Computed values

At the r2SCAN+rVV10 level, the reaction SiMe3(NMe2) → C5H14NSi* + H* (by C-H scission; SiMe3(NMe2) = (dimethylamino)trimethylsilane) on bare TiC(100) slab (1.21 nm² cell) shows a Bader charge of the reacting Ti atom at the transition state of 1.81 e and a Bader charge of the reacting H atom at the transition state of 0.18 e.